Computed values

According to HISS, interstitial H in the near-interface region of the SiO₂/GaN(11̄00) system (amorphous SiO₂ layer, 1.9 Å away from interface 2, bonded to 1 oxygen when the charge is +1 and to 1 silicon when it is -1) (remark: one site in one model; shallow levels aren't counted; its depth differs with its charge) has a most stable defect charge state with the Fermi energy at the valence-band maximum of GaN of 1 e and a most stable defect charge when the Fermi energy is at the bottom of the GaN conduction band of -1 e.

According to HISS, an N dangling bond (backed by two Si) with Se in place of the N near the interface of Si3N4 on the polar faces of GaN (5.4 Å into the amorphous Si3N4 from interface 1, the Ga face, (0001), of GaN against Si3N4) (remark: one site in one model; shallow levels aren't counted; the defect moves or rebonds away from this site) has a most stable defect charge state with the Fermi energy at the valence-band maximum of GaN of 2 e and a most stable defect charge when the Fermi energy is at the bottom of the GaN conduction band of 0.00 e.